Computed values

[PBEsol ΔSCF on r²SCAN+rVV10 geometries] a-HfO2 (6.7 F/nm²), surface Hf atom (bonded to 3 O and 4 F; 2.7 Å below the surface's top heavy atom) (remark: its lab check passed, but had no case like this; one small patch, and a learned potential made the glass; the surface is metastable, as it has a lower form; less sure for a transition metal in a compound): EB(Hf 4f7/2) − EB(substrate Hf 4f7/2) = 0.93 eV